Ag1 I1 Pb1 Te1 (P3m1) | r2SCAN meta-GGA | heat of formation -0.41 eV/atom